formula; space group; method; result
BiCa2O6Ta; Pmm2, no. 25; LDA; hole mass (harmonic mean over directions) 1.220 m_e
As3Ga2In; P3m1, no. 156; PBEsol; volume 24.5 Å³/atom
S2SeZn3; P3m1, no. 156; Stillinger-Weber (force field); volume 20.8 Å³/atom
GeSn2Te3; P-3m1, no. 164; PBE; energy of formation -0.21 eV/atom